Computed values

PBE gives MgIn2SbP (P63mc) a lowest Γ-point phonon frequency excluding acoustic modes (imaginary reported as negative) of 25.65 1/cm.
PET-OMat-S (machine-learned potential) predicts that WTaAl10 (P312) has a lowest Γ-point phonon frequency excluding acoustic modes (imaginary reported as negative) of 118.6 1/cm.